r2SCAN predicts that Sc2RhPtAl4 (space group Amm2) has a width of the hyperbolic frequency range of 0.00 eV and an average interband ε₂ between 800 and 2500 nm of 31. r2SCAN predicts that tetragonal MgFeGa (space group P4/nmm) has a formation energy of -0.05 eV/atom.